At the r2SCAN meta-GGA level, tetragonal Bi₂Co₄FeMn₃ [I4/mmm] shows a density of 9.37 g/cm^3, an energy above the lowest-energy combination of other phases of 115 meV/atom, a cohesive energy of 3.83 eV per atom and a density of states at the Fermi level of 0.41 per eV per atom.